First-principles data

The complex formed by a substitutional vanadium impurity at the Si site and a substitutional As impurity at the Si site in 4H-SiC (space group P63mc) (4H polytype, charge 0, spin 1, on the hexagonal site of Si and the quasi-cubic site of Si, about Cs symmetry, nucleus: V with 4 C at 2.01 to 2.07 Å, part of the defect and with the most spin) was studied in HSE06 (remark: transition-metal guests' couplings missed their lab check; the orbital term is left out, and may be large), where its weakest principal component of the vanadium-51 hyperfine coupling equals -42.1 MHz, its intermediate-magnitude principal value of the ⁵¹V hyperfine tensor equals -85.5 MHz, its strongest principal component of the vanadium-51 hyperfine coupling equals -88.1 MHz and its ⁵¹V isotropic HFCC (core polarisation only) equals -231 MHz.